DFT results

Cs5Na24 (space group I-43m) | r²SCAN | shear modulus: 2 GPa | Young's modulus: 5 GPa
(010)-oriented CdSc4Hf(AsO4)6 surface (space group C2) | r²SCAN | surface energy: 0.7 J/m2
LaGaTe2 (space group P21/m) | HSE06 | theoretical band gap: 1.6 eV
CuTaO3 (space group P-1) | r²SCAN | magnetic moment: 0.0 μB/atom